Simulation summary

rev-vdW-DF2 gives Ca substituting for Sc in Sc2Ge2Te5 (P-3m1) (1 in 8) a substitution energy E_sub of 0.45 eV. DFT (PBEsol) gives Ba substituting for Cs in CsAgF3 (I4/mcm) (1 in 6) a substitution energy E_sub of -3.77 eV. DFT (PBE) predicts that Mn substituting for Mo in MoSi2 (Fmmm) (under +0.75% of biaxial strain in the (110) plane, 1 in 9) has a substitution energy E_sub of 1.04 eV. AM05 gives a Bi-for-Sn substitution (Bi_Sn) in SnSSe (I4_1md, no. 109) (1 in 8) (remark: doubtful: it includes the strain energy of another functional's geometry) a substitution energy E_sub of 0.95 eV. DFT (PBE) predicts that a Sb-for-Ge substitution (Sb_Ge) in Ti4GeC3 (P-43m, no. 215) (1 in 4) has a substitution energy E_sub of -0.03 eV. DFT (PBE) predicts that a Nb-for-Si substitution (Nb_Si) in stishovite (SiO2) (P4_2/mnm, no. 136) (1 in 8) (remark: doubtful: it includes the strain energy of another functional's geometry) has a substitution energy E_sub of 2.30 eV. AM05 predicts that a Cu-for-Ir substitution (Cu_Ir) in Co3IrSi4 (R3, no. 146) (1 in 4) (remark: doubtful: it includes the strain energy of another functional's geometry) has a substitution energy E_sub of 1.44 eV. SevenNet-0 (machine-learned potential) gives a Ge-for-P substitution (Ge_P) (8-fold site) in Sr3P4 (Cc, no. 9) (1 in 16) a substitution energy E_sub of 0.69 eV. DFT (PBEsol) gives a Mo-for-Ta substitution (Mo_Ta) in VTa2C3 (C2/m, no. 12) (1 in 10) a substitution energy E_sub of 1.34 eV. DFT (r2SCAN) predicts that a Hf-for-Bi substitution (Hf_Bi) in RuBiO3 (R3c, no. 161) (1 in 6) (remark: doubtful: it includes the strain energy of another functional's geometry) has a substitution energy E_sub of -5.97 eV. PET-OMat-S (machine-learned potential) gives a Ga-for-Ge substitution (Ga_Ge) in PdIrGe (P4/nmm, no. 129) (1 in 8) a substitution energy E_sub of 0.22 eV. DFT-LDA gives a Cl-for-C substitution (Cl_C) in NbTaCN (R3m, no. 160) (1 in 7) a substitution energy E_sub of 2.35 eV. DFT (PBEsol) predicts that a P-for-C substitution (P_C) in NbTaC2 (R-3m, no. 166) (1 in 14) has a substitution energy E_sub of 1.46 eV. DFT-LDA gives an As-for-Si substitution (As_Si) in Ge3Si (R3m, no. 160) (1 in 7) (remark: doubtful) a substitution energy E_sub of 0.60 eV. DFT (r2SCAN) gives a Hf-for-Nb substitution (Hf_Nb) in MoNbB4 (P6/mmm, no. 191) (1 in 4) (remark: doubtful: it includes the strain energy of another functional's geometry) a substitution energy E_sub of -1.20 eV. r²SCAN+SOC gives As substituting for Si in WGeSi (I4mm) (1 in 9) (remark: doubtful: it includes the strain energy of another functional's geometry) a substitution energy E_sub of 1.04 eV. DFT (r2SCAN) gives a Cu-for-Ti substitution (Cu_Ti) in TiZr2HfO8 (Pm, no. 6) (1 in 4) (remark: doubtful: it includes the strain energy of another functional's geometry) a substitution energy E_sub of 9.78 eV. PET-OMAD-S (machine-learned potential) gives Pb substituting for Ta in ScTaC2 (R-3m) (1 in 7) a substitution energy E_sub of 7.69 eV. DFT (PBE) predicts that a Ge-for-Ga substitution (Ge_Ga) in Ga2Pt (I4/mmm, no. 139) (under -0.8% of biaxial strain in the (001) plane, 1 in 16) has a substitution energy E_sub of 0.38 eV. SevenNet-0+D3(BJ) (machine-learned potential) gives a F-for-O substitution (F_O) (next to 1 Ga and 3 In) in ZnGaInO4 (R3m, no. 160) (1 in 16) a substitution energy E_sub of 0.04 eV. rev-vdW-DF2 predicts that a Ga-for-Zn substitution (Ga_Zn) in ZnCd2S3 (P3m1, no. 156) (1 in 4) (remark: doubtful: it includes the strain energy of another functional's geometry) has a substitution energy E_sub of 1.01 eV. DFT (PBEsol) gives Al substituting for Hg in HgIn2Se4 (I-4) (1 in 5) a substitution energy E_sub of -0.65 eV. DFT (PBEsol) predicts that a Zr-for-Ti substitution (Zr_Ti) in TiZn2O4 (P4_322, no. 95) (1 in 4) has a substitution energy E_sub of -0.52 eV. revTPSS predicts that a P-for-Si substitution (P_Si) (next to 4 Si) in SnSi7 (P-43m, no. 215) (1 in 28) (remark: doubtful: it includes the strain energy of another functional's geometry) has a substitution energy E_sub of 0.38 eV.